Computed values

When AgPdZr<sub>2</sub>F<sub>11</sub> (space group C2/m) is calculated with DFT (r2SCAN), the m*<sub>DOS</sub> (electrons) is 27 mₑ, the N<sub>c</sub> at 300 K is 3.5e+21 cm⁻³, the ΔE to next CB (same spin) is 0.00 eV, the effective mass of a hole (m*<sub>h</sub>) is 7.5 mₑ, the density of states effective mass of holes is 17 mₑ and the valence-band effective DOS at 300 K is 1.7e+21 cm⁻³.
We ran r2SCAN+U on CrTa2O5N (space group Cm) and found that its m*<sub>DOS</sub> (electrons) is 1.5 mₑ, its N<sub>c</sub> at 300 K is 4.7e+19 cm⁻³, its ΔE to next CB (same spin) is 0.17 eV, its effective mass of a hole (m*<sub>h</sub>) is 6.2 mₑ, its density of states effective mass of holes is 6.5 mₑ and its valence-band effective DOS at 300 K is 4.2e+20 cm⁻³.
When Ca<sub>3</sub>NbAs<sub>3</sub>O (space group Pnma) is calculated with DFT (r2SCAN), the m*<sub>DOS</sub> (electrons) is 2.3 mₑ, the N<sub>c</sub> at 300 K is 8.5e+19 cm⁻³, the energy separation between the two lowest conduction bands is 0.00 eV, the effective mass of a hole (m*<sub>h</sub>) is 1.8 mₑ, the density of states effective mass of holes is 2.7 mₑ and the valence-band effective DOS at 300 K is 1.1e+20 cm⁻³.
When EuThSi<sub>2</sub>O<sub>7</sub> (space group C2) is calculated with DFT (r2SCAN), the m*<sub>DOS</sub> (electrons) is 0.37 mₑ, the N<sub>c</sub> at 300 K is 5.7e+18 cm⁻³, the ΔE to next CB (same spin) is 0.78 eV, the spin splitting between the conduction band edges is 0.10 eV, the density of states effective mass of holes is 42 mₑ and the valence-band effective DOS at 300 K is 6.9e+21 cm⁻³.
When Fe3B7O14 (space group Cc) is calculated with r2SCAN+U, the m*<sub>DOS</sub> (electrons) is 22 mₑ, the N<sub>c</sub> at 300 K is 2.7e+21 cm⁻³, the ΔE to next CB (same spin) is 0.00 eV, the spin splitting between the conduction band edges is 2.34 eV, the density of states effective mass of holes is 20 mₑ and the valence-band effective DOS at 300 K is 2.3e+21 cm⁻³.
When C<sub>11</sub>H<sub>10</sub>MoNO<sub>4</sub>Pt (space group P-1) is calculated with r2SCAN+rVV10, the m*<sub>DOS</sub> (electrons) is 11 mₑ, the N<sub>c</sub> at 300 K is 9.7e+20 cm⁻³, the energy separation between the two lowest conduction bands is 0.39 eV, the effective mass of a hole (m*<sub>h</sub>) is 26 mₑ, the density of states effective mass of holes is 14 mₑ and the valence-band effective DOS at 300 K is 1.4e+21 cm⁻³.
We ran DFT (r2SCAN) on LiN3 (space group C2/m) and found that its m*<sub>DOS</sub> (electrons) is 2.2 mₑ, its N<sub>c</sub> at 300 K is 8.2e+19 cm⁻³, its energy separation between the two lowest conduction bands is 1.48 eV, its effective mass of a hole (m*<sub>h</sub>) is 2.0 mₑ, its density of states effective mass of holes is 3.6 mₑ and its valence-band effective DOS at 300 K is 1.7e+20 cm⁻³.
When Ca3YRhO6 (space group R-3c) is calculated with DFT (r2SCAN), the m*<sub>DOS</sub> (electrons) is 15 mₑ, the N<sub>c</sub> at 300 K is 1.4e+21 cm⁻³, the energy separation between the two lowest conduction bands is 0.00 eV, the effective mass of a hole (m*<sub>h</sub>) is 4.1 mₑ, the density of states effective mass of holes is 7.9 mₑ and the valence-band effective DOS at 300 K is 5.6e+20 cm⁻³.
We ran DFT (r2SCAN) on LiTlCaF<sub>6</sub> (space group P4<sub>2</sub>nm) and found that its m*<sub>DOS</sub> (electrons) is 0.87 mₑ, its N<sub>c</sub> at 300 K is 2e+19 cm⁻³, its energy separation between the two lowest conduction bands is 0.52 eV, its effective mass of a hole (m*<sub>h</sub>) is 4.1 mₑ, its density of states effective mass of holes is 18 mₑ and its valence-band effective DOS at 300 K is 1.8e+21 cm⁻³.
We ran r2SCAN+rVV10 on Rb3KCl4 (space group Pm-3m) and found that its m*<sub>DOS</sub> (electrons) is 0.43 mₑ, its N<sub>c</sub> at 300 K is 7.2e+18 cm⁻³, its energy separation between the two lowest conduction bands is 1.00 eV, its effective mass of a hole (m*<sub>h</sub>) is 3.5 mₑ, its density of states effective mass of holes is 9.3 mₑ and its valence-band effective DOS at 300 K is 7.1e+20 cm⁻³.
When Fr2KBiF6 (space group Fm-3m) is calculated with DFT (r2SCAN), the m*<sub>DOS</sub> (electrons) is 3.9 mₑ, the N<sub>c</sub> at 300 K is 2e+20 cm⁻³, the energy separation between the two lowest conduction bands is 0.25 eV, the effective mass of a hole (m*<sub>h</sub>) is 4.3 mₑ, the density of states effective mass of holes is 8.6 mₑ and the valence-band effective DOS at 300 K is 6.4e+20 cm⁻³.
We ran r2SCAN+rVV10 on C12H12N2O5S (space group P-1) and found that its m*<sub>DOS</sub> (electrons) is 6.3 mₑ, its N<sub>c</sub> at 300 K is 4e+20 cm⁻³, its energy separation between the two lowest conduction bands is 0.04 eV, its effective mass of a hole (m*<sub>h</sub>) is 6.5 mₑ, its density of states effective mass of holes is 5.4 mₑ and its valence-band effective DOS at 300 K is 3.1e+20 cm⁻³.
When Y<sub>2</sub>GaSbO<sub>7</sub> (space group Imma) is calculated with DFT (r2SCAN), the m*<sub>DOS</sub> (electrons) is 0.39 mₑ, the N<sub>c</sub> at 300 K is 6.2e+18 cm⁻³, the energy separation between the two lowest conduction bands is 1.32 eV, the effective mass of a hole (m*<sub>h</sub>) is 1.6 mₑ, the density of states effective mass of holes is 2.1 mₑ and the valence-band effective DOS at 300 K is 7.6e+19 cm⁻³.
When Sr<sub>3</sub>ZnSi<sub>2</sub> (space group P2<sub>1</sub>/c) is calculated with DFT (r2SCAN), the m*<sub>DOS</sub> (electrons) is 2.6 mₑ, the N<sub>c</sub> at 300 K is 1.1e+20 cm⁻³, the energy separation between the two lowest conduction bands is 0.00 eV, the effective mass of a hole (m*<sub>h</sub>) is 2.9 mₑ, the density of states effective mass of holes is 5.8 mₑ and the valence-band effective DOS at 300 K is 3.5e+20 cm⁻³.
When Cs<sub>2</sub>CuAuCl<sub>6</sub> (space group I4/mmm) is calculated with r2SCAN+rVV10, the m*<sub>DOS</sub> (electrons) is 2.2 mₑ, the N<sub>c</sub> at 300 K is 8.3e+19 cm⁻³, the energy separation between the two lowest conduction bands is 3.32 eV, the effective mass of a hole (m*<sub>h</sub>) is 0.37 mₑ, the density of states effective mass of holes is 1.3 mₑ and the valence-band effective DOS at 300 K is 3.6e+19 cm⁻³.
We ran DFT (r2SCAN) on Cs<sub>2</sub>Th(AsO<sub>4</sub>)<sub>2</sub> (space group I4<sub>1</sub>/amd) and found that its m*<sub>DOS</sub> (electrons) is 0.58 mₑ, its N<sub>c</sub> at 300 K is 1.1e+19 cm⁻³, its energy separation between the two lowest conduction bands is 1.06 eV, its effective mass of a hole (m*<sub>h</sub>) is 2.9 mₑ, its density of states effective mass of holes is 7.8 mₑ and its valence-band effective DOS at 300 K is 5.4e+20 cm⁻³.
When NdCrO<sub>4</sub>Cl (space group C2/m) is calculated with DFT (r2SCAN), the m*<sub>DOS</sub> (electrons) is 2.7 mₑ, the N<sub>c</sub> at 300 K is 1.1e+20 cm⁻³, the energy separation between the two lowest conduction bands is 0.09 eV, the effective mass of a hole (m*<sub>h</sub>) is 1.7 mₑ, the density of states effective mass of holes is 9.3 mₑ and the valence-band effective DOS at 300 K is 7.2e+20 cm⁻³.
When Ba4Ti3O10 (space group Fmm2) is calculated with DFT (r2SCAN), the m*<sub>DOS</sub> (electrons) is 3.0 mₑ, the N<sub>c</sub> at 300 K is 1.3e+20 cm⁻³, the energy separation between the two lowest conduction bands is 0.00 eV, the effective mass of a hole (m*<sub>h</sub>) is 4.7 mₑ, the density of states effective mass of holes is 11 mₑ and the valence-band effective DOS at 300 K is 8.9e+20 cm⁻³.
When CsMoBr6 (space group C2/c) is calculated with r2SCAN+U+rVV10, the m*<sub>DOS</sub> (electrons) is 1.4 mₑ, the N<sub>c</sub> at 300 K is 4e+19 cm⁻³, the ΔE to next CB (same spin) is 0.00 eV, the spin splitting between the conduction band edges is 1.50 eV, the effective mass of a hole (m*<sub>h</sub>) is 2.7 mₑ and the density of states effective mass of holes is 2.0 mₑ.
We ran DFT (r2SCAN) on Tl3NpBr2F6 (space group P-3m1) and found that its m*<sub>DOS</sub> (electrons) is 21 mₑ, its N<sub>c</sub> at 300 K is 2.5e+21 cm⁻³, its ΔE to next CB (same spin) is 0.00 eV, its spin splitting between the conduction band edges is 0.50 eV, its effective mass of a hole (m*<sub>h</sub>) is 0.54 mₑ and its density of states effective mass of holes is 0.48 mₑ.
When antiperovskite Ca<sub>3</sub>PbO (space group Pm-3m) is calculated with DFT (r2SCAN), the m*<sub>DOS</sub> (electrons) is 0.24 mₑ, the N<sub>c</sub> at 300 K is 2.9e+18 cm⁻³, the energy separation between the two lowest conduction bands is 0.00 eV, the effective mass of a hole (m*<sub>h</sub>) is 0.091 mₑ, the density of states effective mass of holes is 0.27 mₑ and the valence-band effective DOS at 300 K is 3.6e+18 cm⁻³.
We ran DFT (r2SCAN) on LiBa<sub>3</sub>TcO<sub>6</sub> (space group C2/c) and found that its m*<sub>DOS</sub> (electrons) is 2.9 mₑ, its N<sub>c</sub> at 300 K is 1.2e+20 cm⁻³, its ΔE to next CB (same spin) is 0.05 eV, its spin splitting between the conduction band edges is 0.72 eV, its effective mass of a hole (m*<sub>h</sub>) is 3.6 mₑ and its density of states effective mass of holes is 2.2 mₑ.
When SrAg<sub>2</sub>PdCl<sub>6</sub> (space group P1) is calculated with r2SCAN+rVV10, the m*<sub>DOS</sub> (electrons) is 5.1 mₑ, the N<sub>c</sub> at 300 K is 2.9e+20 cm⁻³, the energy separation between the two lowest conduction bands is 2.05 eV, the effective mass of a hole (m*<sub>h</sub>) is 3.6 mₑ, the density of states effective mass of holes is 6.8 mₑ and the valence-band effective DOS at 300 K is 4.5e+20 cm⁻³.
When NpTi<sub>2</sub>O<sub>6</sub> (space group C2/m) is calculated with DFT (r2SCAN), the m*<sub>DOS</sub> (electrons) is 9.4 mₑ, the N<sub>c</sub> at 300 K is 7.2e+20 cm⁻³, the ΔE to next CB (same spin) is 0.01 eV, the effective mass of a hole (m*<sub>h</sub>) is 37 mₑ, the density of states effective mass of holes is 16 mₑ and the valence-band effective DOS at 300 K is 1.6e+21 cm⁻³.
We ran r2SCAN+rVV10 on Cs<sub>2</sub>CeAs<sub>2</sub>O<sub>6</sub> (space group C2/m) and found that its m*<sub>DOS</sub> (electrons) is 47 mₑ, its N<sub>c</sub> at 300 K is 8e+21 cm⁻³, its energy separation between the two lowest conduction bands is 0.16 eV, its effective mass of a hole (m*<sub>h</sub>) is 2.0 mₑ, its in-plane hole effective mass is 2.3 mₑ and its density of states effective mass of holes is 3.3 mₑ.
When BaVSe<sub>3</sub> (space group P2<sub>1</sub>/m) is calculated with r2SCAN+rVV10, the m*<sub>DOS</sub> (electrons) is 1.2 mₑ, the N<sub>c</sub> at 300 K is 3.5e+19 cm⁻³, the ΔE to next CB (same spin) is 0.16 eV, the spin splitting between the conduction band edges is 0.49 eV, the effective mass of a hole (m*<sub>h</sub>) is 8.3 mₑ and the density of states effective mass of holes is 12 mₑ.
When CeAuSn (space group P6<sub>3</sub>mc) is calculated with DFT (r2SCAN), the m*<sub>DOS</sub> (electrons) is 1.2 mₑ, the N<sub>c</sub> at 300 K is 3.3e+19 cm⁻³, the ΔE to next CB (same spin) is 0.10 eV, the effective mass of a hole (m*<sub>h</sub>) is 0.26 mₑ, the density of states effective mass of holes is 0.47 mₑ and the valence-band effective DOS at 300 K is 8.2e+18 cm⁻³.
When Sr(HF<sub>2</sub>)<sub>2</sub> (space group Fddd) is calculated with DFT (r2SCAN), the m*<sub>DOS</sub> (electrons) is 0.57 mₑ, the N<sub>c</sub> at 300 K is 1.1e+19 cm⁻³, the energy separation between the two lowest conduction bands is 2.03 eV, the effective mass of a hole (m*<sub>h</sub>) is 9.5 mₑ, the density of states effective mass of holes is 8.6 mₑ and the valence-band effective DOS at 300 K is 6.3e+20 cm⁻³.
We ran r2SCAN+rVV10 on Cs<sub>3</sub>PaTe<sub>4</sub> (space group Cmmm) and found that its m*<sub>DOS</sub> (electrons) is 11 mₑ, its N<sub>c</sub> at 300 K is 9.7e+20 cm⁻³, its energy separation between the two lowest conduction bands is 0.00 eV, its effective mass of a hole (m*<sub>h</sub>) is 0.84 mₑ, its density of states effective mass of holes is 0.79 mₑ and its valence-band effective DOS at 300 K is 1.8e+19 cm⁻³.
When CaC<sub>2</sub> (calcium dicarbide) (space group R-3m) is calculated with DFT (r2SCAN), the m*<sub>DOS</sub> (electrons) is 1.7 mₑ, the N<sub>c</sub> at 300 K is 5.7e+19 cm⁻³, the energy separation between the two lowest conduction bands is 1.33 eV, the effective mass of a hole (m*<sub>h</sub>) is 1.0 mₑ, the density of states effective mass of holes is 1.2 mₑ and the valence-band effective DOS at 300 K is 3.1e+19 cm⁻³.
We ran r2SCAN+rVV10 on NaScIn<sub>2</sub>Br<sub>6</sub> (space group R3) and found that its m*<sub>DOS</sub> (electrons) is 8.2 mₑ, its N<sub>c</sub> at 300 K is 5.9e+20 cm⁻³, its energy separation between the two lowest conduction bands is 0.00 eV, its effective mass of a hole (m*<sub>h</sub>) is 1.9 mₑ, its density of states effective mass of holes is 2.0 mₑ and its valence-band effective DOS at 300 K is 7.1e+19 cm⁻³.
We ran DFT (r2SCAN) on Gd<sub>2</sub>Pd<sub>2</sub>O<sub>7</sub> (space group Fd-3m) and found that its m*<sub>DOS</sub> (electrons) is 1.8 mₑ, its N<sub>c</sub> at 300 K is 5.9e+19 cm⁻³, its ΔE to next CB (same spin) is 0.00 eV, its effective mass of a hole (m*<sub>h</sub>) is 1.8 mₑ, its density of states effective mass of holes is 2.9 mₑ and its valence-band effective DOS at 300 K is 1.2e+20 cm⁻³.